First-principles data

Task: estimate the RPBE ΔSCF on r2SCAN+rVV10 geometries result for a surface Mo atom (bonded to 10 Mo, and to Cl of the adsorbate; level with the adsorbate-free surface's top heavy atom; one of 4 alike) beside the adsorbed product of the step BCl3 → BCl2* + Cl* on bare (110)-oriented molybdenum surface (coverage 0.89 per nm²) (remark: its lab check passed, but had no case like this; the product may have lower forms).
Answer: Mo 3d5/2 core-electron binding energy (CEBE) from E_F on a scale anchored to one measured line 227.72 eV and Mo 3d5/2 chemical shift referenced to the substrate's own Mo 3d5/2 line -0.17 eV